[r²SCAN] monoclinic ordered Hf1.5Ti0.5VTa2C5 (space group Pm): mean distance from Ti to its 6 nearest neighbours = 2.211 Å, mean distance from Hf to its 6 nearest neighbours = 2.274 Å
[r²SCAN] orthorhombic Sr6TiMnSn2O14 (space group Amm2): mean distance from Ti to its 6 nearest neighbours = 1.982 Å
[r²SCAN] monoclinic HfTi2MoN4 (space group P2/m): mean distance from Ti to its 6 nearest neighbours = 2.147 Å, mean distance from Hf to its 6 nearest neighbours = 2.177 Å